Computed values

crystal	symmetry	theory	result
KCuUS3	Cmcm	r2SCAN	magnitude of the Cu quadrupole coupling constant 3.81 MHz; highest pure quadrupole resonance frequency of copper 1.94 MHz
monoclinic NaSmCoWO6	P21, no. 4	r2SCAN+U	magnitude of the Co quadrupole coupling constant 100 MHz; highest pure quadrupole resonance frequency of cobalt 21.5 MHz; W-site Vzz 8.05 ×10²¹ V/m²; quadrupole asymmetry parameter for tungsten 0.45